Hf3Se2S4, sheet | PET-MAD-S 1.6 (machine-learned potential) (remark: doubtful: the cell and its end members may not have kept one structure) | E_mix (reference: HfSe2 and HfS2 sheets of the same type): 2.556 meV/atom
ordered HfSe0.75S1.25, sheet | TPSS (remark: doubtful: it includes the strain energy of another functional's geometry) | E_mix (reference: HfSe2 and HfS2 sheets of the same type): 1.136 meV/atom